1. IrTi₇ (space group Fm3̄m): r²SCAN density 6.619 g/cm3, mean nearest-neighbor separation 2.860 Å, unit-cell edge length a 8.088 Å, avg. NN distance at the Ir site (12 neighbors) 2.860 Å
2. HfPt3 (space group Pm-3m), on the lattice of CrPt3: HSE06 average DOS within approximately ±0.2 eV of the Fermi level 0.043 states/eV per atom, Hill-averaged shear modulus G_H 168.1 GPa, aggregate Young's modulus Y (VRH) 437.2 GPa, single-crystal elastic constant C11 530.9 GPa, single-crystal elastic constant C12 282.7 GPa, single-crystal elastic constant C44 205.9 GPa
3. chalcopyrite CdSnP2 (space group I-42d), +3.6% shear strain between [110] and [001]: B3LYP calculated bandgap energy 1.32 eV; vs expt.: unstrained CdSnP2 (chalcopyrite, I-42d): band gap 1.17 eV (298 K, direct)
4. VNbO₅ (space group P4/nmm), under uniaxial strain of +1.5% in the [100] direction: r2SCAN+D3(BJ) directionally averaged hole effective mass (harmonic mean) 2.229 m_0, strain energy per atom 1.248 meV per atom, uniaxial tensile stress (negative in compression) 1.977 GPa
5. hexagonal lanthanum oxysulfide, under uniaxial strain of -1% in the [11̄00] direction: LDA strain energy per atom 0.788 meV per atom, uniaxial tensile stress (negative in compression) -1.347 GPa
6. post-perovskite magnesium metagermanate, +1% biaxial strain parallel to (100): r²SCAN median energy of optical excitations 11.39 eV, strain energy per atom 2.319 meV per atom, mean biaxial stress (tension positive) 4.551 GPa
7. Ga6O (space group R-3m): r²SCAN unit-cell edge length a 7.334 Å, c 18.40 Å, density 5.050 g/cm3, mean nearest-neighbor separation 2.100 Å
8. LaFe2C2 (space group I4/mmm): optPBE-vdW V/N 12.6 Å^3/atom
9. Ca3SiO (space group Imma), -1.5% biaxial strain in the (010) plane: GGA-PBEsol strain energy per atom 4.475 meV per atom, mean biaxial stress (tension positive) -2.439 GPa
10. Ag₃Rh₃Cu₆Al₄ (space group Cm): r²SCAN bulk elastic modulus 151 GPa
11. ordered Lu₂In₀.₅Ga₀.₅N (space group P6̄m2): PET-OMat-S (machine-learned potential) single-crystal elastic constant C44 60.55 GPa, Poisson's ratio (Voigt–Reuss–Hill average) 0.229, longitudinal acoustic velocity (polycrystalline average) 4.172 km/s, S-wave velocity of the polycrystalline material 2.474 km/s, Debye temperature Θ_D from the average sound velocity 306.4 K
12. ScLaSe₃ (space group P2₁/m): LDA (VWN) calculated minimum vertical band gap 0.639 eV
13. ordered Si₀.₅Ge₀.₅S₂ (space group I4̄), -2% biaxial strain parallel to (100): HSE12s calculated bandgap energy 3.73 eV
14. Y₄Ag₃Cd (space group P4/mmm): r²SCAN ΔE_f -0.37 eV/atom
15. CrNi₆Ge (space group P4/mmm): AM05 net magnetization 0.24 μ_B/atom
16. Pt₂Ag₃ (space group R3̄m): r²SCAN ΔE_f -0.06 eV/atom